{"compound": "chalcopyrite CuAlTe2", "system": "Ga_{Al} defect, site fraction 1/8", "method": "HSEsol", "computed widest gap in the density of states around EF [eV]": 1.701, "computed energy separation between the highest filled and lowest empty states [eV]": 1.701, "experimental value": "undoped CuAlTe2 (chalcopyrite, I-42d): band gap 2.06 eV (300 K)"}
{"compound": "Bi2SeTe2", "space_group": "R3m, rhombohedral", "method": "PBE+D3(BJ)", "volume per atom [Å3/atom]": 31.5}
{"compound": "Fe2P-type Pt2Ge (10-10) surface", "space_group": "P-62m, hexagonal", "system": "17.8 Å thick film", "method": "PW91", "density of states N(E) averaged over approximately EF ± 0.2 eV [states/eV per atom]": 0.279}
{"compound": "Hg2SeTe (11-20) surface", "space_group": "P3m1, trigonal", "system": "11.2 Å thick film", "method": "r2SCAN+SOC", "remark": "doubtful: it includes the strain energy of another functional's geometry", "surface energy γ [J m⁻²]": 0.10}